First-principles data

Calculations on Sn substituting for Ti in HfTiN2 [Pmmn] (1 in 8) with PBEsol yield a D(E) averaged from about 0.4 eV below to about 0.4 eV above EF of 0.342 states/eV per atom. Calculations on the point defect P_Si (next to 3 C) in Si3C [R-3m, no. 166] (doped with 16.7% phosphorus) with PBEsol yield a D(E) averaged from about 0.4 eV below to about 0.4 eV above EF of 0.233 states/eV per atom. With PBEsol, we obtain for a NiAs-type NiTe(11-20) slab [P63/mmc, no. 194] (9.9 Å thin film) a D(E) averaged from about 0.4 eV below to about 0.4 eV above EF of 0.715 states/eV per atom. With SCAN, we obtain for the point defect Bi_Sr in Sr2TiTaO6 [P4/mmm, no. 123] (doped with 25% bismuth) a D(E) averaged from about 0.4 eV below to about 0.4 eV above EF of 0.358 states/eV per atom. With PBEsol, we obtain for the point defect Al_Si (3-fold site) in Ni7Si4 [P-6m2, no. 187] (doped with 25% aluminum) (remark: doubtful: the average over energy may be far from the value at the Fermi level itself, and can even change the other way) a D(E) averaged from about 0.4 eV below to about 0.4 eV above EF of 0.529 states/eV per atom. With PBEsol, we obtain for the point defect P_C (3-fold site) in MoSiC2 [P63mc, no. 186] (doped with 6.25% phosphorus) a D(E) averaged from about 0.4 eV below to about 0.4 eV above EF of 0.459 states/eV per atom. With r2SCAN+rVV10, we obtain for the neutral point defect V_C (next to 3 Nb and 3 Ta) in Ta3NbC4 [R-3m, no. 166] (periodic cell with 32 atoms) a D(E) averaged from about 0.4 eV below to about 0.4 eV above EF of 0.333 states/eV per atom. Calculations on WMoN2 [P3m1, no. 156] with PBE yield a D(E) averaged from about 0.4 eV below to about 0.4 eV above EF of 0.377 states/eV per atom. Calculations on HfZrTiN3 [P3m1, no. 156] with PBE+rVV10L+U yield a D(E) averaged from about 0.4 eV below to about 0.4 eV above EF of 0.338 states/eV per atom. Calculations on the neutral point defect V_N (site 2 of 2) in β-Nb2N (periodic cell with 27 atoms) with PBE yield a D(E) averaged from about 0.4 eV below to about 0.4 eV above EF of 0.501 states/eV per atom. With PBEsol, we obtain for Br substituting for S (8-fold site) in KCu4S3 [P4/mmm] (1 in 12) (remark: doubtful) a D(E) averaged from about 0.4 eV below to about 0.4 eV above EF of 0.330 states/eV per atom. Calculations on the neutral point defect V_Ba in Ba2TiTaO6 [P4/mmm, no. 123] (periodic cell with 30 atoms) with PBEsol yield a D(E) averaged from about 0.4 eV below to about 0.4 eV above EF of 0.130 states/eV per atom.